Calculated properties

Compound, Space group, System, Functional, Remark, Result
tetragonal In2NZr6, "P4/mmm, No. 123", "+1% strain along the [110] axis, no transverse cell relaxation", PET-OMat-S (machine-learned potential), -, "energy relative to the unstrained cell 1.150 meV/atom; uniaxial stress, positive in tension 1.772 GPa"
SrMgZnF6, P312, +0.5% biaxial strain in the (0001) plane, PET-MAD-S 1.6+D3(BJ) (machine-learned potential), -, "energy relative to the unstrained cell 0.234 meV/atom; mean in-plane stress, positive in tension 0.547 GPa"
monoclinic CoSi2Zr2, "C2/m, No. 12", +0.75% [001] uniaxial strain, SevenNet-0 (machine-learned potential), -, "energy relative to the unstrained cell 0.382 meV/atom; uniaxial stress, positive in tension 1.001 GPa"
monoclinic Pb5S5SeSn, "Pm, No. 6", -2% [100] uniaxial strain, r²SCAN, -, "energy relative to the unstrained cell 1.435 meV/atom; uniaxial stress, positive in tension -0.875 GPa"
monoclinic AgAu7CuSn2, "Cm, No. 8", -0.75% [100] uniaxial strain, PET-OMat-S (machine-learned potential), -, "energy relative to the unstrained cell 0.112 meV/atom; uniaxial stress, positive in tension -0.241 GPa"
orthorhombic ordered Sn0.5Ge0.5, "Amm2, No. 38", -1.5% [100] uniaxial strain, PET-OMAD-S (machine-learned potential), doubtful: it relaxed to a cell whose proportions differ from the given one's by over 8%, "energy relative to the unstrained cell 0.083 meV/atom; uniaxial stress, positive in tension -0.043 GPa"
rhombohedral ordered K0.5Na0.5SrCl3, "R3, No. 146", under biaxial strain of -0.8% in the (10-10) plane, GGA-PBEsol, -, "energy relative to the unstrained cell 0.429 meV/atom; mean in-plane stress, positive in tension -0.212 GPa"
tetragonal AlAsHf2Ni2, "I-42d, No. 122", +2% [001] uniaxial strain, r²SCAN, -, "energy relative to the unstrained cell 4.131 meV/atom; uniaxial stress, positive in tension 3.910 GPa"
orthorhombic CrSb2, "Pnn2, No. 34", +1% [100] uniaxial strain, PET-OMat-S (machine-learned potential), -, "energy relative to the unstrained cell 0.556 meV/atom; uniaxial stress, positive in tension 0.754 GPa"
La3Ni2O6, I4/mmm, +2.4% biaxial strain in the (001) plane, GGA-PBEsol, -, "energy relative to the unstrained cell 15.54 meV/atom; mean in-plane stress, positive in tension 7.509 GPa"
B1 BaO, -, sheared by +4.5% between the [001] and [110] axes, AM05, -, energy relative to the unstrained cell 4.840 meV/atom; shear stress 1.632 GPa
triclinic Al8Fe9In4, "P1, No. 1", under biaxial strain of +1.5% in the (100) plane, SevenNet-l3i5 (machine-learned potential), -, "energy relative to the unstrained cell 3.423 meV/atom; mean in-plane stress, positive in tension 2.388 GPa"
triclinic Ga2MgSSe3, "P1, No. 1", +2% [001] uniaxial strain, r²SCAN, -, "energy relative to the unstrained cell 1.695 meV/atom; uniaxial stress, positive in tension 1.176 GPa"
SiO2, P21/c, -1.5% biaxial strain in the (100) plane, GGA-PBEsol, -, "energy relative to the unstrained cell 0.392 meV/atom; mean in-plane stress, positive in tension -0.440 GPa"
K2Sn4SeS7, P1, +3% biaxial strain in the (010) plane, r²SCAN, -, "energy relative to the unstrained cell 5.851 meV/atom; mean in-plane stress, positive in tension 1.022 GPa"
fct CoPt, -, under biaxial strain of -0.75% in the (001) plane, GGA-PBEsol, doubtful, energy relative to the unstrained cell 1.626 meV/atom